Computed values

1. Si30B8O72 model of borosilicate glass with four B for every 15 Si, one He atom: r2SCAN+rVV10 (remark: not checked against measurements; the glass is a bond-switching model) median permeation activation energy EP (5 cells, maximum along the most favorable pathway through the glass, measured from the free gas) 0.20 eV, ZPE-corrected permeation barrier (highest point on the lowest-barrier path through the glass, relative to the free gas, median of 5 cells) 0.24 eV, diffusion energy barrier ΔE_diff (top of the easiest pathway through the glass, with the lowest-energy site as zero), median value for 5 cells 0.24 eV, zero-point-corrected migration barrier (maximum along the most favorable pathway through the glass, referenced to the deepest site, median of 5 simulation cells) 0.27 eV
2. an As vacancy near the interface of Al2O3 on In0.5Ga0.5As(110), 9.1 Å into the In0.5Ga0.5As from interface 2, the lower (110) face of In0.5Ga0.5As against Al2O3, at a site bonded to 2 Ga + 2 In: DFT-r2SCAN (remark: one site in one model; one charge is only metastable; the defect moves or rebonds away from this site; the same calculation in HSE06 missed its lab check) Et − Ev (-1/-3), In0.5Ga0.5As 0.86 eV, Et − Ev (-2/-3), In0.5Ga0.5As 0.81 eV
3. GaN (gallium(III) nitride), interstitial H atom paired with Ca replacing Ga (H_i–Ca_Ga), +1 charge state, S = 1/2, symmetry close to C1: DD-PBE0 on HSE06 geometries integrated spin density summed over all Ca sites 0.04 electrons, integrated spin density summed over all Ga sites -0.02 electrons, integrated spin density summed over all H sites 0.00 electrons, integrated spin density summed over all N sites 0.98 electrons
4. ferroelectric o-phase (Pca21) Hf0.5Zr0.5O2 (001) layer between two grounded W (110) contacts, 8 cation monolayers, chemically ordered alloy, epitaxially strained bcc W, ideal abrupt monodomain, nonpolar reference cubic fluorite, Nb substituted for the electrode metal in the plane next to the film at the top interface, P pointing into the top interface: PBEsol with a finer k-mesh on r2SCAN+rVV10 geometries (remark: the same calculation in HSE06 missed its lab check) electron Schottky barrier height with polarization pointing away from the interface 1.23 eV, φBn at the interface where P points from the film into the electrode 1.01 eV, hole Schottky barrier height with polarization pointing away from the interface 2.82 eV, hole injection barrier at the electrode to which the polarization points 3.04 eV
5. amorphous In-Ga-O with In:Ga = 2:1, In atom (with a share of the trapped electrons; neighbours O at 2.10, 2.18 and 2.40 Å; H at 2.11 Å; nearest metal In at 2.82 Å; 1.4 Å from the defect) at an O vacancy with one H 2.6 Å away (charge -1; as H on metal; the missing O was bonded to 2 In and 1 Ga; the metals nearest to the vacant site are In at 1.4 Å, In at 1.9 Å, Ga at 2.2 Å, In at 3.4 Å and In at 3.4 Å): r2SCAN ΔSCF (remark: not checked against measurements; a learned potential made the glass; metals trap two of the electrons, and in HSE06 such forms are almost never as stable as charge +1; without the cell's charged background, about 0.2 eV higher per unit of positive charge) In 3d core-level binding energy shift relative to the In average in the defect-free film -0.17 eV
6. amorphous In-Zn oxide (In:Zn = 2:1), O atom (neighbours Zn at 1.93 Å (which has 4 O), Zn at 2.07 Å (3 O), In at 2.16 Å (6 O), In at 2.41 Å (6 O); 3.54 Å from the defect) at an O vacancy (charge 0; the missing O was bonded to 1 In and 2 Zn; nearest metals Zn at 1.7 Å, In at 1.8 Å, Zn at 2.4 Å, In at 3.5 Å and In at 3.5 Å), 1 eV broadening, energy scale calibrated to ZnO's measured peak: r2SCAN with half a core hole (remark: such values missed their lab check; a learned potential made the glass; includes a lasting rearrangement of the glass) rising-edge energy at 0.25 Mb in the O K-edge absorption spectrum 531.30 eV, center of mass of the O K-edge XAS spectrum between 528 and 548 eV 538.44 eV, energy of the 1st of 2 peaks in the oxygen K-edge X-ray absorption spectrum 533.5 eV, E_peak (O K-edge XAS, 2nd of 2 peaks) 543.8 eV
7. monoclinic ZrO2 (P21/c), Tc on Zr's site, charge -3, spin 1, about C1 symmetry, nucleus: O with 1 Tc at 2.07 Å and 3 Zr at 2.09 to 2.25 Å, 2.07 Å from the atom with the most spin: r2SCAN on HSE06 geometries (remark: this charge is never the stable one; the ground state is unsure; in a test radical the isotropic part was over 25% off the all-electron value) isotropic part of the ¹⁷O hyperfine tensor -7.45 MHz, ¹⁷O anisotropic hfi parameter (A∥ − a)/2 2.63 MHz
8. adsorbed SiBr3N(CH3)2 splitting into adsorbed N(CH3)2 and SiBr3 on tetragonal MoSi2(110) with Mo/Si termination: rev-vdW-DF2 (remark: this method missed its lab check; an adsorbate has partly split; only an estimate, as no saddle converged) activation energy (Ea) relative to the adsorbed reactant state 1.00 eV
9. a shorted capacitor of polar (Pca21) Hf0.5Zr0.5O2 (001) between O-ended RuO2(100) electrodes, 8 cation planes thick, ordered alloy, rutile RuO2 strained to fit the film, abrupt single-domain model, polarization counted from cubic fluorite, with 1 O removed for each outermost cation at its top interface, polarized toward the top interface, at the interface that the polarization points toward: r2SCAN+rVV10 (remark: not checked against measurements; an electrode reconstructed; the film reconstructed here) areal density of Zr(film)–Ru(electrode) contacts 12.6 per nm², shortest Zr(film)–Ru(electrode) distance 2.76 Å, average contact length d_avg from zirconium in the film to ruthenium in the electrode 3.33 Å, areal density of Hf(film)–Ru(electrode) contacts 8.8 per nm², shortest Hf(film)–Ru(electrode) distance 3.01 Å, average contact length d_avg from hafnium in the film to ruthenium in the electrode 3.24 Å
10. polar orthorhombic Hf0.5Zr0.5O2 (space group 29) with cation-site Ba at 6.25% and compensating O vacancies on 3.12% of the O sublattice, Hf15Zr15Ba2O62 SQS (one configuration), (111) film, in-plane strain 0% biaxial, single domain, long axis labelled 1, polarization axis labelled 3 with its sense taken from the fluorite parent: DFT-PBEsol (remark: not checked against measurements) second-order elastic constant C11 336 GPa, second-order elastic constant C22 314 GPa, second-order elastic constant C33 325 GPa, second-order elastic constant C23 104 GPa, second-order elastic constant C13 103 GPa, second-order elastic constant C12 125 GPa
11. near-interface Si vacancy in SiO2/Si0.75Ge0.25(001) with the Si0.75Ge0.25 strained to match Si, 3.5 Å from interface 1 on the Si0.75Ge0.25 side: TASK (remark: one site in one model; one charge is only metastable; the defect moves or rebonds away from this site; a nearby site is lower; a lower state of another sort isn't counted; includes a wider rearrangement of the stack; the same calculation in HSE06 missed its lab check) Et − Ev (+2/0), Si0.75Ge0.25 -0.30 eV
12. amorphous InGaZnO4 with a surface OH density of 6.9 nm⁻², band of the bend of OH bonded to Ga and In (the higher in wavenumber of 2 such; one mode per cell) at the reacting site after the step O-SiH3* + H2O → O-SiH2(OH)* + H2 (earlier: SiH3(NiPr2) binds at O-H and loses NiPr2 as HNiPr2), computational cell 1.2 nm² in area: r2SCAN+rVV10 (remark: not checked against measurements; one small patch, and a learned potential made the glass; the product may have lower forms) integrated IR absorption intensity per cell, polarised along the surface normal 7.1 km/mol
13. clean adatom/rest-atom reconstructed Si(111)-(2×2) after uptake of 3.9 HBr/nm², removal of one surface atom as SiBr2(g), periodic surface cell, 1.53 nm² in area: RPBE//r2SCAN+rVV10 (remark: not checked against measurements; a rebuilt layer, which a real surface needn't reach; an upper bound) removal energy at the easiest site found, with any ligands taken from the surface 2.96 eV
14. additional Br atom in a-Ti37Al27C36, in one cell, at the most stable site, with nearby atoms Al 2.54, Ti 2.54, Ti 2.72, Ti 2.75, Al 2.79, Ti 2.93, Ti 3.18 Å away: DFT-r2SCAN (remark: a most stable site has a host atom moved to another place, and a lower one may have been missed; a learned potential made the glass) Bader charge on Br -0.92 e, partial atomic volume Ω_Br (rough estimate) 15.6 Å^3, largest shift in a host atom's position (one aluminum atom) 1.53 Å
15. AlN (aluminium nitride), Sc replacing Al paired with Li replacing Al (Sc_Al–Li_Al), charge +1, spin 3/2, about Cs symmetry, nucleus: Li with 4 N at 1.99 to 2.11 Å, part of the defect, 2.11 Å from the atom with the most spin: DFT-HSE06 a_iso(⁷Li) -0.40 MHz, axial component b of the ⁷Li hyperfine tensor (A∥ = A_iso + 2b) -1.24 MHz, quadrupole coupling constant χ(⁷Li) 0.14 MHz, Voronoi spin population of the atom 0.122 electrons, Np↑ − Np↓ in the atom's PAW sphere 0.018 electrons, integrated d spin density inside the atomic PAW sphere 0.001 electrons
16. reaction Rh(C2H4)2(Cp)* → Rh(C2H4)2* + (Cp)* on Rh(111) precovered with 10.2 O per nm², slab area 1.57 × 10⁻¹⁴ cm² per cell: harmonic transition-state theory on optB88-vdW//rev-vdW-DF2 (remark: the same calculation in rev-vdW-DF2 missed its lab check on clean surfaces' barriers; the barrier may be too high, as the path starts above the reactants' lowest state; DFT didn't follow the whole path; may be too fast, as any rise to the separated fragments isn't counted) log10 of the unblocked reaction probability per gas-surface encounter at 300 °C (no blocking by the layer) -5.5
17. gaseous In2(C5H10N)2(Me)4 in the saturated vapor over solid In2(C5H10N)2(Me)4 (C5H10N has SMILES [NH-]C1CCCC1), molecular crystal, space group P21, hypothetical packing copied from the Al analogue: r2SCAN-D4//rev-vdW-DF2 (remark: the same calculation in rev-vdW-DF2 missed its lab check on differences between like compounds; melting and decomposition are ignored; this method overstates metal-organics' vapor pressures, on average over tenfold; the real compound may be bridged, and far less volatile) mole fraction x at the 1 Torr vapor-pressure temperature 1
18. Si-rich a-SiN:H with 13 at.% H (Si52N56H16 model), reaction Si-Si + HCl → Si-Cl + H-Si of one molecule with one Si-Si bond, post-reaction, one 2.44 Å Si–Si bond taken as typical, attacked Si bonded to 3 N and 1 Si, leaving Si to 3 N and 1 Si angled at 90°, 114°, 119° from the bond: r2SCAN+rVV10 (remark: the glass is a bond-switching model) Si(attacked)–Si(leaving) distance 3.55 Å, interatomic distance from the attacked Si center to the Cl of the reacting molecule 2.16 Å, distance d(Cl–H) between the molecule's Cl and the H being transferred 2.20 Å, distance between the leaving Si and the transferred H 1.46 Å
19. amorphous In-Ga-Zn oxide (In:Ga:Zn = 3:1:2), O atom (bonded to 1 In, 1 Ga and 2 Zn; 3.41 Å from the defect) at an O vacancy holding one H (charge -1; as H on metal; the missing O was bonded to 1 In and 2 Zn; nearest metals Zn at 1.8 Å, In at 1.9 Å, Zn at 1.9 Å, In at 3.1 Å and Ga at 3.5 Å): DFT-r2SCAN (remark: such values missed their lab check; a learned potential made the glass; it may ionize in a larger cell; metals trap two of the electrons, and in HSE06 such forms are almost never as stable as charge +1; the sign means little, as η is near 1) C_Q(¹⁷O) -2.13 MHz, asymmetry parameter η of the electric field gradient tensor 0.91
20. hydroxylated (0001) surface of hexagonal La2O3 with 10.0 OH groups per nm², F atom (bonded to 3 La of the surface) of reacted F2 (split into 2 × F (on La)), coverage 0.83 × 10¹⁴ cm⁻²: r2SCAN ΔSCF on r2SCAN+rVV10 geometries (remark: not checked against measurements; one of several forms of this termination; the surface is metastable, as it has a lower form; other products may be lower) initial-state contribution to the F 1s core-level shift relative to F bonded to F in gas-phase F2 -6.15 eV
21. a-Hf2Si2O5N2, one H2O molecule, lowest-energy interstitial site of one cell, centre 2.22 Å from the nearest pristine host atom, shortest contact with the host H···O 1.61 Å: PBE0-D3(BJ) on r2SCAN+rVV10 geometries (remark: not checked against measurements; a learned potential made the glass; bonds of the glass change; for the intact gas, which may also react with the glass) E(host + dissolved gas) − E(host) − E(free gas) -1.67 eV
22. oxygen-vacancy–hydrogen complex near the interface of SiO2-capped GaN(1-100), in the amorphous SiO2, 0.7 Å away from interface 1: TASK (remark: one site in one model; shallow levels aren't counted) stable charge state across the GaN band gap 1 e
23. α-quartz SiO2(0001) with 9.7 geminal silanols per nm², after replacing 9.7 OH per nm² by Cl, reaction OH(surface) + HCl(g) → Cl(surface) + H2O(g), 1.44 nm² cell: rev-vdW-DF2//r2SCAN+rVV10 (remark: not checked against measurements; a rebuilt layer, which a real surface needn't reach) cumulative average reaction energy up to this coverage, starting from zero 0.44 eV, mean reaction energy between 6.3 nm⁻² and this coverage 0.47 eV
24. cubic Au (gold) (Fm-3m), Te on Au's site at the coherent twin boundary on (111): r2SCAN (VASP) (remark: not checked against measurements) E_seg at the site nearest the fault plane, negative for binding -0.066 eV
25. short-circuited IrO2(100)/Pca2_1-Hf0.5Zr0.5O2(001)/IrO2(100) heterostructure with each electrode terminated by its O plane, 8 cation planes thick, ordered alloy, rutile IrO2 strained to fit the film, abrupt single-domain model, polarization counted from cubic fluorite, with 1/2 O added and 1/2 H added for each outermost cation at its top interface: r2SCAN+rVV10 (remark: not checked against measurements; sensitive to spin; such voltages were far off in lab checks, mostly with the wrong sign) built-in voltage Vbi (top minus bottom electron barrier, D = 0) 1.53 V
26. β-carborundum, interstitial H atom paired with P replacing Si (H_i–P_Si), 3C polytype, charge +1, spin 1/2, about C3v symmetry, nucleus: C with 1 H at 1.09 Å and 3 Si at 1.86 Å, 2.82 Å from the atom with the most spin: r2SCAN on HSE06 geometries (remark: this charge is never the stable one; in a test radical the isotropic part was over 25% off the all-electron value) isotropic ¹³C hyperfine coupling constant 41.0 MHz, b(¹³C) (where A∥ = a + 2b) 6.01 MHz
27. interstitial O near the HfO2/GaN(0001) interface, 1.0 Å into the amorphous HfO2 from interface 1, the Ga face, (0001), of GaN against HfO2, bonded to 2 Ga + 1 N at charge +2, bonded to 1 Ga + 2 Hf at charge -2: DFT-HSE06 (remark: one site in one model; includes a wider rearrangement of the stack; the defect moves or rebonds away from this site; not converged with the cell's size; this method missed its lab check) Et − Ev (0/-2), GaN 0.91 eV, E_CBM(GaN) − ε(0/-2) 2.30 eV, 0/-2 CTL referenced to the VBM of amorphous HfO2 1.91 eV, separation between the amorphous HfO2 conduction-band edge and the 0/-2 trap level, EC − Et 3.64 eV
28. CH2C(CH2)N adsorbate on NiAl(100), Al-terminated: rev-vdW-DF2 (remark: this method missed its lab check) formation energy relative to CH4(g), NH3(g) and H2(g) 0.67 eV
29. interface-adjacent O vacancy for o-Hf0.5Zr0.5O2(100) on a-Al2O3, 1.9 Å from interface 2 in a-Al2O3, coordinated by 3 Al: DFT-HSE06 (remark: one site in one model; a metastable level; not converged with the cell's size; a lower structure may be missing; this method missed its lab check) trap energy above the o-Hf0.5Zr0.5O2 valence band maximum, +2/+1 transition 4.67 eV, EC − ε(+2/+1) for orthorhombic Hf0.5Zr0.5O2 0.90 eV, +2/+1 CTL referenced to the VBM of amorphous Al2O3 4.26 eV, separation between the amorphous Al2O3 conduction-band edge and the +2/+1 trap level, EC − Et 1.18 eV
30. cubic PtAl2 (platinum dialuminide) (Fm-3m), Au replacing Pt (Au_Pt), chemical-potential range limited by precipitation of the pure elements or by vacancies forming spontaneously, without other compounds as competing phases: PBEsol on r2SCAN geometries (remark: not checked against measurements) solution energy of Au under Pt-rich conditions, relative to bulk Au 1.17 eV, solution energy of Au under Al-rich conditions, relative to bulk Au -1.43 eV
31. planar-constrained hexagonal h-GaN with 8.33% of the cations replaced by Zn and 8.33% by Zr, pinned to the wurtzite polymorph's (0001) surface mesh, biaxial in-plane strain of 0%, cation disorder from a single Ga40Zn4Zr4N48 SQS: DFT-PBEsol (remark: not checked against measurements) cell parameter a 3.227 Å, unit-cell dimension along the c axis 5.030 Å
32. hydroxylated wurtzite ZnO(0001) surface with 5.6 OH per nm² in bridge sites, surface Zn atom (bonded to 3 O, and to N of the adsorbate; 1.1 Å below the adsorbate-free surface's top heavy atom) beside the adsorbed product of the step O-H* + Sn(iPr)(NMe2)3 → O-Sn(iPr)(NMe2)2* + HNMe2, coverage 0.92 × 10¹⁴ cm⁻²: PBEsol ΔSCF on r2SCAN+rVV10 geometries (remark: its lab check passed, but had no case like this; the slab has an unscreened polarization field; the slab's own field lowers the top's lines by roughly 0.2 eV against the substrate's; the product may have lower forms) ΔBE(Zn 2p3/2) vs. the substrate peak 0.00 eV